First-principles data

With RPBE on rescaled r²SCAN geometries, we obtain for diffusion of interstitial P in titanium (P6_3/mmc) (remark: not checked against measurements; reaching this path from the most stable site may cost more) a diffusion barrier in the (001) plane without zero-point correction of 0.76 eV and an activation energy for migration in the (001) plane including r2SCAN zero-point energy of 0.74 eV.
Calculations on F migration by the interstitial mechanism in NbB2 (P6/mmm) with r²SCAN+rVV10 on rescaled r²SCAN geometries (remark: not checked against measurements; the real crystal is probably full of vacancies, unlike this ideal one) yield a diffusion barrier in the (001) plane without zero-point correction of 0.43 eV and an activation energy for migration in the (001) plane including r2SCAN zero-point energy of 0.41 eV.
With DFT-r2SCAN, we obtain for diffusion of interstitial F in hafnium diboride (P6/mmm) (remark: not checked against measurements) a diffusion barrier in the (001) plane without zero-point correction of 1.43 eV and a ZPE-corrected diffusion barrier in the (001) plane of 1.40 eV.
Calculations on Cl migration by the interstitial mechanism in V2AlC (P63/mmc) with r²SCAN+rVV10 on rescaled r²SCAN geometries (remark: not checked against measurements) yield a diffusion barrier in the (001) plane without zero-point correction of 1.89 eV and an activation energy for migration in the (001) plane including r2SCAN zero-point energy of 1.87 eV.